Computed values

Within rSCAN, a two-dimensional structure of ordered InSe<sub>0.5</sub>S<sub>0.5</sub> is found to have an electron affinity (EA) of 4.42 eV.